YAl3N4 (Cm, No. 8), Na_{Al}, ordered alloy, Wyckoff position 2a, neighbors: 4 N, mean distance 1.95 Å, optimal growth conditions for incorporation on this site, element-referenced chemical potentials Na: 0 eV, Al: -2.23 eV by r2SCAN with HSE06 band edges (remark: the host itself is unstable; the chemical potentials are unsure; not converged with the cell's size; not checked against measurements) -> defect formation energy ΔH_D,q (q = 0, E_F = E_V) 3.26 eV, defect formation energy ΔH_D,q (q = -1, E_F = E_V) 4.51 eV, defect formation energy ΔH_D,q (q = -2, E_F = E_V) 6.02 eV, E_form (E_F at midgap) 2.31 eV
ordered Hf0.5Zr0.5O2 (Cmmm, No. 65), Mg_{Hf}, under the most favourable growth conditions for the dopant, Δμ_Mg = -4.85 eV and Δμ_Hf = -9.21 eV relative to the elemental phases by r2SCAN with HSE06 band edges (remark: the host itself is unstable; the chemical potentials are unsure; not checked against measurements) -> defect formation energy ΔH_D,q (q = 0, E_F = E_V) 3.92 eV, defect formation energy ΔH_D,q (q = -2, E_F = E_V) 5.08 eV, E_form (E_F at midgap) -0.21 eV
rutile GeO2 (P4_2/mnm, No. 136), Ti_{Ge}, under the most favourable growth conditions for the dopant, Δμ_Ti = -4.55 eV and Δμ_Ge = 0 eV relative to the elemental phases by r2SCAN with HSE06 band edges (remark: not checked against measurements) -> defect formation energy ΔH_D,q (q = 0, E_F = E_V) 0.39 eV, defect formation energy ΔH_D,q (q = -1, E_F = E_V) 4.38 eV, E_form (E_F at midgap) 0.39 eV
ferroelectric orthorhombic HfO2, Ar_{i}, growth conditions chosen to minimise the dopant's formation energy, Ar chemical potential 0 eV referenced to the element by r2SCAN with HSE06 band edges (remark: a lower state may be missing; an unsure finite-size correction; not checked against measurements) -> defect formation energy ΔH_D,q (q = +4, E_F = E_V) 3.41 eV
3C-SiC (F-43m), Mg on C's site, in the growth that favours it most, with chemical potentials relative to the elements of -0.31 eV for Mg and -0.59 eV for C by r2SCAN with HSE06 band edges (remark: not converged with the cell's size; an unsure finite-size correction; not checked against measurements) -> defect formation energy ΔH_D,q (q = +4, E_F = E_V) 3.53 eV, defect formation energy ΔH_D,q (q = +3, E_F = E_V) 4.28 eV
alpha-GeSe (Pnma, No. 62), Ga_{Ge}, under the most favourable growth conditions for the dopant, Δμ_Ga = -1.06 eV and Δμ_Ge = 0 eV relative to the elemental phases by r2SCAN+rVV10 with HSE06 band edges (remark: not checked against measurements) -> defect formation energy ΔH_D,q (q = +1, E_F = E_V) 0.83 eV, defect formation energy ΔH_D,q (q = 0, E_F = E_V) 1.14 eV, defect formation energy ΔH_D,q (q = -1, E_F = E_V) 1.59 eV, E_form (E_F at midgap) 0.91 eV
tetragonal SnO, Na_{i}, growth conditions chosen to minimise the dopant's formation energy, Na chemical potential -1.54 eV referenced to the element by r2SCAN+rVV10 with HSE06 band edges (remark: an unsure finite-size correction; a lower state may be missing; not checked against measurements) -> defect formation energy ΔH_D,q (q = +1, E_F = E_V) 2.37 eV, E_form (E_F at midgap) 2.50 eV
ferroelectric orthorhombic ZrO2, Pt_{i}, growth conditions chosen to minimise the dopant's formation energy, Pt chemical potential 0 eV referenced to the element by r2SCAN with HSE06 band edges (remark: a lower state may be missing; an unsure finite-size correction; not checked against measurements) -> defect formation energy ΔH_D,q (q = +4, E_F = E_V) -3.00 eV
alpha-GeTe, Bi_{Ge}, under the most favourable growth conditions for the dopant, Δμ_Bi = -0.68 eV and Δμ_Ge = 0 eV relative to the elemental phases by r2SCAN+rVV10 with HSE06 band edges + a hydrogenic model with r2SCAN's band mass (remark: not checked against measurements) -> defect formation energy ΔH_D,q (q = 0, E_F = E_V) 1.21 eV
ZnTe, Si_{i}, growth conditions chosen to minimise the dopant's formation energy, Si chemical potential 0 eV referenced to the element by r2SCAN+rVV10 with HSE06 band edges (remark: a lower state may be missing; an unsure finite-size correction; not checked against measurements) -> defect formation energy ΔH_D,q (q = +4, E_F = E_V) 2.20 eV, defect formation energy ΔH_D,q (q = +3, E_F = E_V) 2.35 eV
Cu2O (Pn-3m, No. 224), C_{Cu}, for atomic reservoirs at Δμ(C) = 0 eV and Δμ(Cu) = 0 eV, zero being the pure element by r2SCAN with HSE06 band edges (remark: the defect may not keep this charge in a larger cell; not checked against measurements) -> defect formation energy ΔH_D,q (q = +2, E_F = E_V) 3.53 eV
2H-WSe2, Sc_{W}, under the most favourable growth conditions for the dopant, Δμ_Sc = -4.95 eV and Δμ_W = -1.83 eV relative to the elemental phases by r2SCAN+rVV10 with HSE06 band edges (remark: the defect may not keep this charge in a larger cell; not checked against measurements) -> defect formation energy ΔH_D,q (q = +1, E_F = E_V) 2.70 eV
Pb2ZrTiO6 (R3m), Si on O's site, on the 9b site with 1 Ti + 1 Zr neighbours at a mean 2.05 Å, in the growth that favours it most, with chemical potentials relative to the elements of -4.39 eV for Si and -2.49 eV for O by r2SCAN with HSE06 band edges (remark: not checked against measurements) -> defect formation energy ΔH_D,q (q = +4, E_F = E_V) -1.98 eV, defect formation energy ΔH_D,q (q = +3, E_F = E_V) 1.11 eV, defect formation energy ΔH_D,q (q = +2, E_F = E_V) 3.67 eV, defect formation energy ΔH_D,q (q = +1, E_F = E_V) 7.29 eV, defect formation energy ΔH_D,q (q = 0, E_F = E_V) 9.98 eV, defect formation energy ΔH_D,q (q = -1, E_F = E_V) 13.17 eV
anatase TiO2 (I41/amd), Ru on Ti's site, in the growth that favours it most, with chemical potentials relative to the elements of 0 eV for Ru and -6.41 eV for Ti by r2SCAN with HSE06 band edges (remark: not checked against measurements) -> defect formation energy ΔH_D,q (q = +4, E_F = E_V) -4.13 eV, defect formation energy ΔH_D,q (q = +3, E_F = E_V) -3.46 eV, defect formation energy ΔH_D,q (q = +2, E_F = E_V) -2.48 eV, defect formation energy ΔH_D,q (q = +1, E_F = E_V) -1.39 eV, defect formation energy ΔH_D,q (q = 0, E_F = E_V) 1.06 eV, defect formation energy ΔH_D,q (q = -1, E_F = E_V) 4.06 eV
diamond-cubic Ge (Fd-3m), S on Ge's site, in the growth that favours it most, with chemical potentials relative to the elements of -0.6 eV for S and 0 eV for Ge by r2SCAN with HSE06 band edges (remark: an unsure finite-size correction; not checked against measurements) -> defect formation energy ΔH_D,q (q = +2, E_F = E_V) 1.61 eV, defect formation energy ΔH_D,q (q = +1, E_F = E_V) 1.70 eV, defect formation energy ΔH_D,q (q = 0, E_F = E_V) 2.15 eV, defect formation energy ΔH_D,q (q = -1, E_F = E_V) 2.99 eV, defect formation energy ΔH_D,q (q = -2, E_F = E_V) 3.71 eV, defect formation energy ΔH_D,q (q = -3, E_F = E_V) 5.13 eV
ferroelectric LiTaO3, Mg_{Ta}, under the most favourable growth conditions for the dopant, Δμ_Mg = -4.89 eV and Δμ_Ta = -8.51 eV relative to the elemental phases by r2SCAN with HSE06 band edges (remark: not checked against measurements) -> defect formation energy ΔH_D,q (q = +3, E_F = E_V) 1.75 eV, defect formation energy ΔH_D,q (q = +2, E_F = E_V) 2.75 eV, defect formation energy ΔH_D,q (q = +1, E_F = E_V) 3.61 eV, defect formation energy ΔH_D,q (q = 0, E_F = E_V) 4.81 eV, defect formation energy ΔH_D,q (q = -3, E_F = E_V) 9.44 eV, E_form (E_F at midgap) 1.28 eV
zinc-blende InP (F-43m), W on In's site, in the growth that favours it most, with chemical potentials relative to the elements of -0.48 eV for W and -0.32 eV for In by r2SCAN+rVV10 with HSE06 band edges (remark: not checked against measurements) -> defect formation energy ΔH_D,q (q = +2, E_F = E_V) 1.79 eV, defect formation energy ΔH_D,q (q = +1, E_F = E_V) 1.82 eV, defect formation energy ΔH_D,q (q = 0, E_F = E_V) 2.97 eV, defect formation energy ΔH_D,q (q = -1, E_F = E_V) 4.45 eV, defect formation energy ΔH_D,q (q = -2, E_F = E_V) 6.52 eV, E_form (E_F at midgap) 2.53 eV
monoclinic Ga2O3, Zn_{Ga}, 4i site, CN = 4 (O), d_avg = 1.85 Å, optimal growth limit for incorporation, with μ_Zn − μ_Zn(elemental) = -2.56 eV and μ_Ga − μ_Ga(elemental) = -3.57 eV by r2SCAN with HSE06 band edges + a polaron self-interaction correction (remark: not checked against measurements) -> defect formation energy ΔH_D,q (q = 0, E_F = E_V) 2.09 eV
wurtzite AlN (P63mc), interstitial Cr, in the growth that favours it most, with chemical potentials relative to the elements of 0 eV for Cr by r2SCAN with HSE06 band edges (remark: a lower state may be missing; an unsure finite-size correction; not checked against measurements) -> defect formation energy ΔH_D,q (q = +4, E_F = E_V) -0.65 eV, defect formation energy ΔH_D,q (q = +3, E_F = E_V) -1.16 eV, defect formation energy ΔH_D,q (q = +2, E_F = E_V) 0.84 eV, E_form (E_F at midgap) 6.43 eV
wurtzite zinc monoxide (#186), substitutional B impurity at the Zn site, dopant-favourable growth limit, (Δμ_B, Δμ_Zn) = (-1.73, 0) eV with respect to the elements by r2SCAN with HSE06 band edges + a hydrogenic model with r2SCAN's band mass (remark: not checked against measurements) -> defect formation energy ΔH_D,q (q = 0, E_F = E_V) 1.03 eV
cubic Y2O3 (Ia-3, No. 206), In_{Y}, site 8a, first shell 6 × O at 2.28 Å on average, in the dopant's best-case growth limit, with In at -2.98 eV and Y at -8.04 eV versus their elemental reference phases by r2SCAN with HSE06 band edges (remark: not checked against measurements) -> defect formation energy ΔH_D,q (q = 0, E_F = E_V) 0.29 eV, defect formation energy ΔH_D,q (q = -1, E_F = E_V) 5.46 eV, defect formation energy ΔH_D,q (q = -2, E_F = E_V) 9.91 eV, E_form (E_F at midgap) 0.29 eV
ordered Ga0.125Al0.875N (Cm, No. 8), Fe_{i}, ordered structure, atoms exchanged with the bulk elements by hybrid DFT (HSE06) (remark: a lower state may be missing; a hybrid suits this metal reservoir poorly; not checked against measurements) -> defect formation energy ΔH_D,q (q = -2, E_F = E_V) 16.88 eV
2H-WS2 (P63/mmc), Si on W's site, in the growth that favours it most, with chemical potentials relative to the elements of -0.17 eV for Si and -0.66 eV for W by r2SCAN+rVV10 with HSE06 band edges (remark: the defect may not keep this charge in a larger cell; not checked against measurements) -> defect formation energy ΔH_D,q (q = +1, E_F = E_V) 4.07 eV
InN, Ru_{i}, with Δμ_Ru = -0.97 eV relative to the elemental phase by r2SCAN with HSE06 band edges + a hydrogenic model with r2SCAN's band mass (remark: an unsure finite-size correction; a lower state may be missing; not checked against measurements) -> defect formation energy ΔH_D,q (q = +1, E_F = E_V) 3.89 eV, defect formation energy ΔH_D,q (q = 0, E_F = E_V) 4.56 eV
rutile MgF2 (P4_2/mnm, No. 136), As_{i}, growth conditions chosen to minimise the dopant's formation energy, As chemical potential 0 eV referenced to the element by r2SCAN with HSE06 band edges (remark: a lower state may be missing; an unsure finite-size correction; not checked against measurements) -> defect formation energy ΔH_D,q (q = +5, E_F = E_V) -7.75 eV, defect formation energy ΔH_D,q (q = +4, E_F = E_V) -6.67 eV, defect formation energy ΔH_D,q (q = +3, E_F = E_V) -6.43 eV, defect formation energy ΔH_D,q (q = +2, E_F = E_V) -3.16 eV, defect formation energy ΔH_D,q (q = -3, E_F = E_V) 30.87 eV
rhombohedral Sb2Te3 (R-3m, No. 166), Ti_{Sb}, under the most favourable growth conditions for the dopant, Δμ_Ti = -2.06 eV and Δμ_Sb = 0 eV relative to the elemental phases by r2SCAN+rVV10 with HSE06 band edges (remark: an unsure finite-size correction; not checked against measurements) -> defect formation energy ΔH_D,q (q = +1, E_F = E_V) 0.34 eV, defect formation energy ΔH_D,q (q = 0, E_F = E_V) 0.56 eV, E_form (E_F at midgap) 0.55 eV
α-quartz SiO2, Gd_{Si}, under the most favourable growth conditions for the dopant, Δμ_Gd = -8.32 eV and Δμ_Si = -6.86 eV relative to the elemental phases by r2SCAN with HSE06 band edges + a polaron self-interaction correction (remark: not converged with the cell's size; the guest's 4f shell is frozen; not checked against measurements) -> defect formation energy ΔH_D,q (q = 0, E_F = E_V) 4.03 eV
cristobalite-like GeSe2 (I-42d, No. 122), B_{Ge}, under the most favourable growth conditions for the dopant, Δμ_B = -0.44 eV and Δμ_Ge = -0.84 eV relative to the elemental phases by r2SCAN+rVV10 with HSE06 band edges + a polaron self-interaction correction (remark: not checked against measurements) -> defect formation energy ΔH_D,q (q = 0, E_F = E_V) 0.79 eV
ZrSiO4 (I41/amd), Y on Zr's site, in the growth that favours it most, with chemical potentials relative to the elements of -8.33 eV for Y and -9.04 eV for Zr by r2SCAN with HSE06 band edges + a polaron self-interaction correction (remark: not checked against measurements) -> defect formation energy ΔH_D,q (q = 0, E_F = E_V) 2.12 eV
tetragonal BaTiO3 (P4mm, No. 99), Ta_{i}, growth conditions chosen to minimise the dopant's formation energy, Ta chemical potential 0 eV referenced to the element by r2SCAN with HSE06 band edges (remark: the perfect host is probably unstable at 0 K; a lower state may be missing; the guest may have taken a host atom's site; not checked against measurements) -> defect formation energy ΔH_D,q (q = +4, E_F = E_V) -8.40 eV
α-As2Se3, Mo_{i}, growth conditions chosen to minimise the dopant's formation energy, Mo chemical potential -1.8 eV referenced to the element by r2SCAN+rVV10 with HSE06 band edges (remark: a lower state may be missing; not checked against measurements) -> defect formation energy ΔH_D,q (q = -3, E_F = E_V) 8.02 eV, defect formation energy ΔH_D,q (q = -4, E_F = E_V) 10.80 eV, E_form (E_F at midgap) 3.02 eV
hexagonal La2O3 (P-3m1, No. 164), Ni_{i}, growth conditions chosen to minimise the dopant's formation energy, Ni chemical potential 0 eV referenced to the element by r2SCAN with HSE06 band edges (remark: a lower state may be missing; an unsure finite-size correction; not checked against measurements) -> defect formation energy ΔH_D,q (q = +4, E_F = E_V) -3.83 eV